Task: estimate the ωB97M-V//ωB97X-D3(BJ) result for the gas-phase dissociation MoCp(OMe)⁺ → MoCp⁺ + OCH3 (remark: not checked against measurements).
Answer: 0 K dissociation energy 4.59 eV

Q: What does ωB97M-V//ωB97X-D3(BJ) give for the gas-phase dissociation SeCl(NEtMe)⁺ → SeCl⁺ + NEtMe (remark: not checked against measurements; the ion is at best metastable)?
A: The 0 K dissociation energy is 3.56 eV.